Computed values

Ni3S2 (R32) / DFT-r2SCAN / maximum ρλ over the transport axes 18.5 ×10⁻¹⁶ Ω m²
SrPdCu2Si (Imm2, orthorhombic) / DFT-r2SCAN / maximum ρλ over the transport axes 19.4 ×10⁻¹⁶ Ω m²
Y4PSe3 (Cmmm, orthorhombic) / DFT-r2SCAN / maximum ρλ over the transport axes 25.4 ×10⁻¹⁶ Ω m²
AgNiPuO6 (P-31c, trigonal) / r2SCAN+U / maximum ρλ over the transport axes 342 ×10⁻¹⁶ Ω m² / current spin polarization -27 %
RhZnGe (I4/mmm, tetragonal) / DFT-r2SCAN / maximum ρλ over the transport axes 52.1 ×10⁻¹⁶ Ω m²
Y6RuS4 (Cmcm, orthorhombic) / DFT-r2SCAN / maximum ρλ over the transport axes 51.2 ×10⁻¹⁶ Ω m²
TaMoNi6 (Pmm2, orthorhombic) / DFT-r2SCAN / maximum ρλ over the transport axes 32.2 ×10⁻¹⁶ Ω m²
TiAsTe (Immm, orthorhombic) / DFT-r2SCAN / maximum ρλ over the transport axes 137 ×10⁻¹⁶ Ω m²
SrRh3As2 (C2/m, monoclinic) / DFT-r2SCAN / maximum ρλ over the transport axes 71.7 ×10⁻¹⁶ Ω m²
NbFeRuZn (I-4m2, tetragonal) / DFT-r2SCAN / maximum ρλ over the transport axes 20.2 ×10⁻¹⁶ Ω m²
Pt2Cu (Cmcm) / DFT-r2SCAN / maximum ρλ over the transport axes 14.6 ×10⁻¹⁶ Ω m²
Lu7Te (Cmcm, orthorhombic) / DFT-r2SCAN / maximum ρλ over the transport axes 77.6 ×10⁻¹⁶ Ω m²
PuRhPdAu (Pmmm, orthorhombic) / DFT-r2SCAN / maximum ρλ over the transport axes 37.6 ×10⁻¹⁶ Ω m²
La2Ni3CuGe4 (P-4m2, tetragonal) / DFT-r2SCAN / maximum ρλ over the transport axes 25.3 ×10⁻¹⁶ Ω m²
Y3Sc2Sb3 (P63/mcm, hexagonal) / r2SCAN+rVV10 / maximum ρλ over the transport axes 38.2 ×10⁻¹⁶ Ω m² / current spin polarization 29 %
Ba2InSn8 (P-1, triclinic) / DFT-r2SCAN / maximum ρλ over the transport axes 53.4 ×10⁻¹⁶ Ω m²